{"compound": "IrSc₂", "space_group": "I4/mmm", "method": "DFT (PBE)", "density [g/cm³]": 7.69, "energy above competing phases [meV/atom]": 111, "cohesive energy [eV/atom]": 5.86, "states at Fermi level [per eV per atom]": 0.93}
{"compound": "LaOBr", "space_group": "P4/nmm", "method": "r²SCAN+D3", "formation energy [eV per atom]": -3.33}
{"compound": "ilmenite-type ZnTiO3", "space_group": "R-3", "method": "NEVPT2", "energy of Ni²⁺'s ³T2 band [eV]": 0.98, "energy of Ni²⁺'s ³T1(F) band [eV]": 1.66, "energy of Ni²⁺'s ³T1(P) band [eV]": 3.27}
{"compound": "O₆PbTi₂", "space_group": "P4₂/mnm", "method": "HSE06+D3", "volume [Å³ per atom]": 11.2}
{"compound": "GaSb grown at 400 °C (anion share 0.65) with Zn at a doping level of 10^19.27 cm⁻³", "method": "VASP (PBEsol with hybrid band edges)", "log10 of the holes per cm³": 19.27, "log10 of the compensating charge per cm³": 13.66, "log10 of the solubility per cm³": 20.04, "supersaturation [eV]": -0.276}
{"compound": "ZnSe with 15% ZnTe, doped with 10^18.2 cm⁻³ Li, grown at 1000 °C with anion share 1", "method": "HSE (33% exact exchange) with PBEsol spin-orbit shift", "acceptor level [eV]": 0.0764}
{"compound": "orthorhombic germanium monosulfide(100) surface", "system": "against: water", "method": "band alignment (HSE06, as a correction to r²SCAN+rVV10)", "margin for making hydrogen at pH 7 by HSE06 [eV]": 0.63, "margin for making oxygen at pH 7 by HSE06 [eV]": -0.14, "limiting margin for splitting neutral water by HSE06 [eV]": -0.14}
{"compound": "Cs2CuAuS2", "space_group": "C2/m", "method": "r²SCAN+rVV10", "formation energy [eV per atom]": -0.87}
{"compound": "La₃Mg₂O₁₄Sb₃", "space_group": "R3̄m", "system": "ion: Cu, by: interstitial", "method": "the learned potential PET-MAD (on structures that it relaxed and DFT didn't)", "migration barrier for interstitial Cu, by a learned potential [eV]": 1.68, "migration barrier for interstitial Cu in all three directions, by a learned potential [eV]": 2.11}
{"compound": "zb-BN layer (thickness d = 3.3 µm, doping N = 7 × 10¹⁵ cm⁻³)", "method": "Band-to-band tunnelling model with HSE06 gap and PBE momentum matrix elements", "remark": "an upper limit", "log10 of the tunnelling current at breakdown [A/cm²]": -20}
{"compound": "GaN(101̄0) + 2 Cl + 1 H (structure 930572)", "method": "Our DFT code (PBEsol)", "energy from the start [eV]": 0.27}
{"compound": "YRu2", "space_group": "Fd-3m", "system": "(111) surface", "method": "BEEF-vdW, on RPBE's structures", "adsorption energy of N by BEEF-vdW [eV]": -0.95}
{"compound": "NiPtGe", "space_group": "Pnma", "method": "DFT (r2SCAN)", "density [g/cm³]": 13.33, "cohesive energy [eV/atom]": 5.08, "states at Fermi level [per eV per atom]": 0.17}
{"compound": "SnS, doped with 10^15.8 cm⁻³ Ga, grown at 400 °C with anion share 1 and 10^−2.5 bar of hydrogen, annealed at 275 °C", "method": "VASP (PBEsol)", "remark": "hydrogen from H2 or its compound with the anion, whichever gives it the lower chemical potential", "log10 of the holes per cm³": 19.38, "acceptor level [eV]": 0.00138, "log10 of the solubility per cm³": 15.11, "supersaturation [eV]": 0.0922}
{"compound": "N₂Sr₂Zn", "space_group": "I4/mmm", "method": "r²SCAN+rVV10", "formation energy [eV per atom]": -0.77}
{"compound": "CuI₃Pb", "space_group": "P3̄m1", "method": "r²SCAN+rVV10", "net magnetic moment [μB per atom]": 0.00}
{"compound": "Cu₂O doped to 10^18 cm⁻³ with lithium, grown at 600 °C in 10^−1 bar of hydrogen with the anion chemical potential a fraction 0.2 of the way from the anion-poor to the anion-rich limit, and subsequently annealed at 400 °C", "method": "Our DFT code (r²SCAN)", "remark": "hydrogen from H2 or its compound with the anion, whichever gives it the lower chemical potential", "acceptor level [eV]": 0.145, "log10 of the compensating charge per cm³": 13.69}
{"compound": "BaGaNi₃Zn", "space_group": "P6̄m2", "method": "DFT (r2SCAN)", "formation energy [eV per atom]": -0.20}
{"compound": "AsBaNi", "space_group": "Pnma", "method": "DFT (r2SCAN)", "energy above competing phases [meV/atom]": 28}
{"compound": "Bi₄O₉Sm₂", "space_group": "Ibam", "method": "DFT (r2SCAN)", "formation energy [eV per atom]": -2.11}
{"compound": "KLa2PTe2", "space_group": "P-3m1", "system": "(01-12) surface", "method": "HSE06, with the vacuum from r²SCAN+rVV10", "ionisation energy by HSE06 [eV]": 4.73, "electron affinity by HSE06 [eV]": 3.59}
{"compound": "AsGa₄", "space_group": "P3̄m1", "method": "DFT (r2SCAN)", "formation energy [eV per atom]": 0.07}
{"compound": "O₉Si₂V₂", "space_group": "P3m1", "method": "DFT (r2SCAN)", "net magnetic moment [μB per atom]": 0.00}
{"compound": "CaRbSb", "space_group": "P4/nmm", "method": "hybrid DFT (HSE06)", "theoretical band gap [eV]": 2.24}
{"compound": "4H-SiC:Al,Ge ([Al] = 10^20.5 cm⁻³, [Ge] = 10^19.8 cm⁻³, growth temperature 2200 °C, anion share 1)", "method": "VASP (PBEsol with hybrid band edges)", "remark": "in holes, at the solubility limit", "log10 of the doping limit per cm³": 18.09}
{"compound": "strained GaIn₃As₃P with ε = −1.2%", "method": "golden rule with model ε(q) on k·p from HSE with spin-orbit coupling, exact exchange interpolated by composition", "log10 of the direct electron Auger coefficient Cn [cm⁶/s]": -29.80}
{"compound": "BaF₄Hg", "space_group": "C2/m", "method": "DFT (r2SCAN)", "theoretical least direct gap [eV]": 2.89}
{"compound": "Sm2PaPO4", "space_group": "R-3m", "method": "DFT (r2SCAN)", "remark": "4f moments left out", "net magnetic moment [μB per atom]": 0.00}
{"compound": "AcPt₃S₄(211) surface", "space_group": "Pm3̄n", "method": "r²SCAN+rVV10", "surface energy [J/m²]": 0.93}
{"compound": "C15 ZrV2", "space_group": "Fd-3m", "system": "(100) surface", "method": "DFT (r2SCAN)", "surface energy [J/m²]": 2.10}
{"compound": "Cu with 0.185% Zr, 75 nm grains and Σ5(310) boundaries", "method": "PBE segregation energy in McLean's isotherm", "solute left in the grains [at%]": 0.032}
{"compound": "In2O3: In2O3 with 2 Ga, 1 O and 1 Si added, and 3 In removed, in charge state −1, structure 09622a", "method": "Our DFT code (PBEsol)", "energy from the start [eV]": 0.27}